DFT results

Q: What does HSE06 give for BaCuAs (P-6m2)?
A: The elastic stiffness c33 is 100.3 GPa, the elastic stiffness c44 is 29.08 GPa, the ν$_H$ is 0.222, the polycrystalline longitudinal sound velocity is 4.116 km/s, the aggregate shear-wave velocity V$_S$ is 2.461 km/s and the elastic-constant Debye temperature T$_D$ is 276.4 K.

Q: What does r2SCAN give for CuGeAs$_2$ (I-42d)?
A: The elastic stiffness c33 is 100.4 GPa, the elastic stiffness c44 is 23.94 GPa and the ν$_H$ is 0.381.

Task: estimate the PBEsol result for Cd$_2$SnPbAs$_4$ (I-42m).
Answer: elastic stiffness c33 68.34 GPa, elastic stiffness c44 27.39 GPa, ν$_H$ 0.331, polycrystalline longitudinal sound velocity 3.566 km/s, aggregate shear-wave velocity V$_S$ 1.791 km/s and elastic-constant Debye temperature T$_D$ 195.4 K

Task: estimate the PBEsol result for YAg$_2$Si$_2$ (I4/mmm).
Answer: elastic stiffness c33 196.0 GPa, elastic stiffness c44 72.49 GPa, directionally averaged bare plasma frequency 4.379 eV, unscreened plasma energy in the basal plane 4.505 eV, Drude plasma energy ħω_p along the c axis 4.117 eV and product of resistivity and electron mean free path, averaged over directions 21.19 10⁻¹⁶ Ω m²

Task: estimate the PBEsol result for LaZr5Al4 (P4/mmm).
Answer: elastic stiffness c33 130.2 GPa, elastic stiffness c44 58.92 GPa, ν$_H$ 0.295, polycrystalline longitudinal sound velocity 5.118 km/s, aggregate shear-wave velocity V$_S$ 2.758 km/s and elastic-constant Debye temperature T$_D$ 336.6 K

Q: What does HSE06 give for MoAuZn (P4mm)?
A: The elastic stiffness c33 is 202.4 GPa, the elastic stiffness c44 is 65.88 GPa, the ν$_H$ is 0.359, the polycrystalline longitudinal sound velocity is 4.266 km/s, the aggregate shear-wave velocity V$_S$ is 2.002 km/s and the elastic-constant Debye temperature T$_D$ is 268.7 K.

Task: estimate the PBEsol result for Sc$_3$C (R-3c).
Answer: elastic stiffness c33 177.5 GPa, elastic stiffness c44 36.19 GPa, ν$_H$ 0.279, polycrystalline longitudinal sound velocity 6.577 km/s, aggregate shear-wave velocity V$_S$ 3.643 km/s and elastic-constant Debye temperature T$_D$ 457.0 K

Task: estimate the PBEsol result for TaNb3Mo2C3 (P3m1).
Answer: elastic stiffness c33 469.6 GPa, elastic stiffness c44 109.9 GPa, ν$_H$ 0.276, polycrystalline longitudinal sound velocity 6.744 km/s, aggregate shear-wave velocity V$_S$ 3.754 km/s and elastic-constant Debye temperature T$_D$ 526.1 K

Task: estimate the PBEsol result for Sc3AuGa3Si2 (P-62m).
Answer: elastic stiffness c33 170.4 GPa, elastic stiffness c44 61.27 GPa, ν$_H$ 0.361, polycrystalline longitudinal sound velocity 4.723 km/s, aggregate shear-wave velocity V$_S$ 2.204 km/s and elastic-constant Debye temperature T$_D$ 287.1 K

Q: What does PBEsol give for Sr$_4$PBiO (I4mm)?
A: The elastic stiffness c33 is 78.03 GPa, the elastic stiffness c44 is 25.30 GPa, the ν$_H$ is 0.235, the polycrystalline longitudinal sound velocity is 4.039 km/s, the aggregate shear-wave velocity V$_S$ is 2.377 km/s and the elastic-constant Debye temperature T$_D$ is 256.6 K.

Task: estimate the PBEsol result for Mg$_2$Y$_3$Zn (P-3m1).
Answer: elastic stiffness c33 104.0 GPa, elastic stiffness c44 21.46 GPa, directionally averaged bare plasma frequency 3.011 eV, unscreened plasma energy in the basal plane 3.213 eV, Drude plasma energy ħω_p along the c axis 2.560 eV and product of resistivity and electron mean free path, averaged over directions 15.08 10⁻¹⁶ Ω m²

Task: estimate the PBEsol result for FeZn3Te4 (P-42m).
Answer: elastic stiffness c33 66.99 GPa, elastic stiffness c44 28.52 GPa, maximum zone-centre vibrational frequency of the computational cell 222.4 cm⁻¹, maximum local spin moment 3.085 μ_B, ν$_H$ 0.316 and polycrystalline longitudinal sound velocity 3.690 km/s

Q: What does PBEsol give for Zr$_2$Pt$_2$AlSb (I-42d)?
A: The elastic stiffness c33 is 219.1 GPa, the elastic stiffness c44 is 72.73 GPa, the ν$_H$ is 0.306, the polycrystalline longitudinal sound velocity is 4.891 km/s, the aggregate shear-wave velocity V$_S$ is 2.587 km/s and the elastic-constant Debye temperature T$_D$ is 314.9 K.

Q: What does PBEsol give for YZr$_2$N$_3$ (P-3m1)?
A: The elastic stiffness c33 is 425.0 GPa, the elastic stiffness c44 is 177.7 GPa, the ν$_H$ is 0.224, the polycrystalline longitudinal sound velocity is 8.021 km/s, the aggregate shear-wave velocity V$_S$ is 4.783 km/s and the elastic-constant Debye temperature T$_D$ is 679.5 K.

Task: estimate the PBEsol result for SrMg2P2O8 (P-3).
Answer: elastic stiffness c33 117.2 GPa, elastic stiffness c44 25.50 GPa, ν$_H$ 0.345, polycrystalline longitudinal sound velocity 6.347 km/s, aggregate shear-wave velocity V$_S$ 3.086 km/s and elastic-constant Debye temperature T$_D$ 425.2 K

Task: estimate the HSE06 result for BaZnAl$_3$ (I4mm).
Answer: elastic stiffness c33 92.40 GPa, elastic stiffness c44 54.32 GPa, ν$_H$ 0.183, polycrystalline longitudinal sound velocity 5.178 km/s, aggregate shear-wave velocity V$_S$ 3.226 km/s and elastic-constant Debye temperature T$_D$ 373.2 K

Task: estimate the LDA result for CsYCdBr$_6$ (P312).
Answer: elastic stiffness c33 9.36 GPa, elastic stiffness c44 6.98 GPa, ν$_H$ 0.357, polycrystalline longitudinal sound velocity 1.973 km/s, aggregate shear-wave velocity V$_S$ 0.931 km/s and elastic-constant Debye temperature T$_D$ 93.28 K

Task: estimate the PBEsol result for Mg$_3$Sc$_2$Os (P4/mmm).
Answer: elastic stiffness c33 56.37 GPa, elastic stiffness c44 52.01 GPa, ν$_H$ 0.248, polycrystalline longitudinal sound velocity 4.762 km/s, aggregate shear-wave velocity V$_S$ 2.756 km/s and elastic-constant Debye temperature T$_D$ 331.9 K

Q: What does PBEsol give for Ru3Cu2Al5 (P4/mmm)?
A: The elastic stiffness c33 is 259.9 GPa, the elastic stiffness c44 is 112.3 GPa, the ν$_H$ is 0.271, the polycrystalline longitudinal sound velocity is 6.486 km/s, the aggregate shear-wave velocity V$_S$ is 3.636 km/s and the elastic-constant Debye temperature T$_D$ is 511.0 K.

Q: What does r2SCAN give for CaLa$_2$ZrO$_6$ (R3)?
A: The elastic stiffness c33 is 126.1 GPa, the elastic stiffness c44 is 56.12 GPa, the ν$_H$ is 0.283, the polycrystalline longitudinal sound velocity is 5.821 km/s, the aggregate shear-wave velocity V$_S$ is 3.201 km/s and the elastic-constant Debye temperature T$_D$ is 430.8 K.

Q: What does PBEsol give for ZrNi$_5$As (P4/mmm)?
A: The elastic stiffness c33 is 234.6 GPa, the elastic stiffness c44 is 60.72 GPa, the ν$_H$ is 0.364, the polycrystalline longitudinal sound velocity is 5.471 km/s, the aggregate shear-wave velocity V$_S$ is 2.532 km/s and the elastic-constant Debye temperature T$_D$ is 362.4 K.

Task: estimate the GAM result for Zn$_2$GeSiN$_4$ (I-4).
Answer: elastic stiffness c33 247.9 GPa, elastic stiffness c44 157.6 GPa, ν$_H$ 0.228, polycrystalline longitudinal sound velocity 7.716 km/s, aggregate shear-wave velocity V$_S$ 4.580 km/s and elastic-constant Debye temperature T$_D$ 673.4 K

Task: estimate the PBEsol result for MgTi$_2$Rh$_3$ (P4/mmm).
Answer: elastic stiffness c33 237.4 GPa, elastic stiffness c44 74.19 GPa, directionally averaged bare plasma frequency 3.426 eV, unscreened plasma energy in the basal plane 3.961 eV, Drude plasma energy ħω_p along the c axis 1.959 eV and product of resistivity and electron mean free path, averaged over directions 15.04 10⁻¹⁶ Ω m²

Task: estimate the PBEsol result for CaSb$_2$SnO$_6$ (R3).
Answer: elastic stiffness c33 40.59 GPa, elastic stiffness c44 21.05 GPa, ν$_H$ 0.216, polycrystalline longitudinal sound velocity 3.686 km/s, aggregate shear-wave velocity V$_S$ 2.218 km/s and elastic-constant Debye temperature T$_D$ 291.7 K

Q: What does HSE06 give for MgYIr2Ga2 (P-3m1)?
A: The elastic stiffness c33 is 153.9 GPa, the elastic stiffness c44 is 68.30 GPa, the ν$_H$ is 0.269, the polycrystalline longitudinal sound velocity is 4.549 km/s, the aggregate shear-wave velocity V$_S$ is 2.558 km/s and the elastic-constant Debye temperature T$_D$ is 326.2 K.

Q: What does PBEsol give for Hf$_2$Zr$_2$P (P-3m1)?
A: The elastic stiffness c33 is 195.8 GPa, the elastic stiffness c44 is 42.75 GPa, the ν$_H$ is 0.362, the polycrystalline longitudinal sound velocity is 4.111 km/s, the aggregate shear-wave velocity V$_S$ is 1.911 km/s and the elastic-constant Debye temperature T$_D$ is 233.1 K.

Task: estimate the PBEsol result for BNbO$_4$ (I4$_1$/amd).
Answer: elastic stiffness c33 618.0 GPa, elastic stiffness c44 154.0 GPa, ν$_H$ 0.263, polycrystalline longitudinal sound velocity 9.562 km/s, aggregate shear-wave velocity V$_S$ 5.424 km/s and elastic-constant Debye temperature T$_D$ 868.7 K

Q: What does PBEsol give for Ag2PtF6 (R-3)?
A: The elastic stiffness c33 is 19.26 GPa, the elastic stiffness c44 is 6.29 GPa, the ν$_H$ is 0.379 and the polycrystalline longitudinal sound velocity is 2.110 km/s.

Q: What does PBEsol give for AgCu2Al2 (P3m1)?
A: The elastic stiffness c33 is 230.8 GPa, the elastic stiffness c44 is 50.53 GPa, the ν$_H$ is 0.302, the polycrystalline longitudinal sound velocity is 5.424 km/s, the aggregate shear-wave velocity V$_S$ is 2.890 km/s and the elastic-constant Debye temperature T$_D$ is 391.1 K.

Task: estimate the WC result for Na3F2Cl (P-3m1).
Answer: elastic stiffness c33 56.66 GPa, elastic stiffness c44 23.50 GPa, ν$_H$ 0.246, polycrystalline longitudinal sound velocity 4.897 km/s, aggregate shear-wave velocity V$_S$ 2.844 km/s and elastic-constant Debye temperature T$_D$ 375.7 K

Task: estimate the rVV10 result for Zr2TiTe6 (R-3).
Answer: elastic stiffness c33 44.08 GPa, elastic stiffness c44 14.70 GPa and ν$_H$ 0.249

Q: What does HSE06 give for Ba4SbP (P4/mmm)?
A: The elastic stiffness c33 is 56.34 GPa, the elastic stiffness c44 is 8.64 GPa, the ν$_H$ is 0.299, the polycrystalline longitudinal sound velocity is 3.112 km/s, the aggregate shear-wave velocity V$_S$ is 1.667 km/s and the elastic-constant Debye temperature T$_D$ is 159.8 K.